DFT results

FeAlO2Cl2, freestanding sheet; PBEsol (remark: not the ground state; doubtful); work function φ 6.30 eV
Hf2VSe6, freestanding sheet; r2SCAN; work function φ 5.88 eV
WReS4, sheet, +2% biaxial strain in its plane; MS2; work function φ 4.40 eV
VWS2Se2, sheet; r2SCAN (remark: doubtful); work function φ 4.78 eV